transition-state theory on r²SCAN+rVV10 run on silicon (100)-(2×1) with a single fluorine on each dimer atom, etch step (*Si)SiF3 + HF(g) → *SiH + SiF4(g) (HF breaking the last Si-Si back bond; once the site has reacted with 2 F2; Ge in place of one of the site's Si neighbours), 1.18 nm² cell (remark: this method missed its lab check on barriers) finished: log10 of the rate of crossing the barrier in s⁻¹ (from the gas at 1 Torr, per free site, 25 °C) = -14.7, log10 of the rate of crossing the barrier in s⁻¹ (from the gas at 1 Torr, per free site, 250 °C) = -7.5, log10 of the rate of crossing the barrier in s⁻¹ (from the gas at 1 Torr, per free site, 600 °C) = -3.6, log10 of the rate constant of crossing the barrier in s⁻¹ (from the adsorbed state, 25 °C) = -10.2, log10 of the rate constant of crossing the barrier in s⁻¹ (from the adsorbed state, 250 °C) = -1.1, log10 of the rate constant of crossing the barrier in s⁻¹ (from the adsorbed state, 600 °C) = 3.8
RPBE//rev-vdW-DF2 run on SiH3SiH2SiH2 adsorbate on the Si termination of hexagonal MoSi2(10-11) (remark: the same calculation in rev-vdW-DF2 missed its lab check; a bond is so stretched that an adsorbate may be little more than its pieces; some starts fell apart, so it may be short-lived) finished: formation energy (against SiH4(g) and H2(g)) = 0.05 eV
binary-encounter-Bethe (BEB) theory on Hartree-Fock orbitals with an ωB97M-V threshold run on gaseous BCl(OMe), name: chloro(methoxo)boron (remark: not checked against measurements) finished: peak total electron-impact ionization cross section = 8.90 Å², electron energy at the peak of the ionization cross section = 78 eV
rev-vdW-DF2 run on solid Sn2(NEt2)2(Me)4Cl2, molecular crystal, space group C2/c, 4 formula units per primitive cell finished: shortest intermolecular Sn-C contact = 4.13 Å
r2SCAN run on NbN [Fm-3m], in shear on (001) along [110], other stresses relaxed (remark: this method missed its lab check; in r2SCAN the structure is unstable, or nearly so, even before it's strained; another distortion may set in much earlier; earlier instabilities weren't tested) finished: ideal shear strength (first peak of the true stress) = 29.3 GPa, ratio of the ideal strength to the shear modulus = 0.447
optB88-vdW//r²SCAN+rVV10 run on amorphous Si3N4 with 4.3×10¹⁴ cm⁻² NH2 and 4.3×10¹⁴ cm⁻² NH, reaction C11H19O2* + H2 → Hthd + H* at a full inhibitor layer of 2,2,6,6-tetramethyl-3,5-heptanedione (enol) (bound by Hthd + NH2* → C11H19O2* + NH3; 1.7 per nm²), 1.16 nm² cell (remark: r2SCAN+rVV10 missed its lab check on layers' densities and losses; its edge-sharing tetrahedra may be unusually reactive; one patch of a glass that a learned potential made; the slab has a lower form) finished: reaction energy (from the separated reactants to the adsorbed products) = 0.36 eV, reaction energy (from the separated reactants to the separated products) = 1.49 eV, desorption energy of the gaseous product = 1.12 eV
harmonic transition-state theory on RPBE//rev-vdW-DF2 run on CH3CH* dissociation into CH3* and CH* on Ru(10-15) finished: log10 of the forward rate constant in s⁻¹ (200 °C) = 3.0, log10 of the forward rate constant in s⁻¹ (300 °C) = 4.7, log10 of the forward rate constant in s⁻¹ (400 °C) = 5.9, log10 of the backward rate constant in s⁻¹ (300 °C, per site at unit coverages) = 0.1
HSE06-D3(BJ)//r²SCAN+rVV10 run on amorphous HfF4, reaction Hf(HCOO)2* + F* + HCOOH(g) → Hf(HCOO)3* + HF(g) at a top Hf atom (originally bonded to 6 F), 1.39 nm² cell (remark: not checked against measurements; one site of one small amorphous model) finished: reaction energy of the ligand's uptake = -0.15 eV
r²SCAN ΔSCF on HSE06 geometries run on m-phase HfO2(001) on an amorphous SiO2 layer, O atom (bonded to 1 Si at 1.59 Å and 1 Hf at 2.01 Å with an angle of 146°; 1.3 Å into the amorphous SiO2 from the interface) in a stack (remark: atoms' shifts narrowly missed their lab check; one small model of the interface; includes this model's interface dipole) finished: core-level O 1s binding-energy shift (relative to the mean line inside the monoclinic HfO2) = -0.02 eV
HSE06 on r²SCAN geometries run on amorphous InGaZnO4 with a low mass density of 5.24 g cm⁻³, O atom (bonded to 2 Ga and 1 Zn; 3.18 Å from the defect) at interstitial H (charge -1; as H on metal; nearest metals Zn at 1.6 Å, Zn at 1.8 Å, Zn at 3.3 Å, Ga at 3.4 Å and Ga at 3.7 Å) (remark: such values missed their lab check; a learned potential made the glass; usually not the lowest form at this charge) finished: quadrupole coupling C_Q of ¹⁷O = 5.02 MHz
r2SCAN run on a-InGaZnO (In:Ga:Zn = 10:1:1), In atom (bonded to 5 O; 3.89 Å from the defect) at interstitial H (charge +1; as a hydroxyl; nearest metals Ga at 2.4 Å, In at 2.6 Å, In at 2.9 Å, In at 3.1 Å and In at 3.3 Å) (remark: not checked against measurements; a learned potential made the glass; includes a lasting rearrangement of the glass; without the cell's charged background, about 0.2 eV higher per unit of positive charge; with the core hole its sign may differ) finished: initial-state In 1s binding-energy shift (relative to its element's mean in the defect-free film) = 0.36 eV, initial-state In 1s binding-energy shift (relative to the same atom without the defect) = 0.27 eV
HSE06 run on ZrO2:Sm (Pca2₁, 12.5% cation-site substitution, 3.12% of O sites vacant for charge balance), stress-free, one quasi-random Zr28Sm4O62 cell (remark: not checked against measurements; a more distorted form of the stress-free polar phase is lower) finished: mean optical permittivity = 4.53